At the HSE06-D3(BJ) on r2SCAN+rVV10 geometries level, a single He atom on a freestanding 1H-MoS2 monolayer with one S vacancy in the top surface (translocation transition state) shows a size of the largest atomic moment that opposes the main one (in its PAW sphere) of 0.57 μB, a size of the largest atomic moment (in its PAW sphere) of 0.68 μB and a computed gap between the filled and empty levels at Γ (in a periodic sheet of 80 atoms) of 1.07 eV.
According to HSE06-D3(BJ) on r2SCAN+rVV10 geometries, one Ne atom on free-standing graphene with a six-atom hole (one ring) (translocation transition state) has a size of the largest atomic moment that opposes the main one (in its PAW sphere) of 0.59 μB and a size of the largest atomic moment (in its PAW sphere) of 0.59 μB.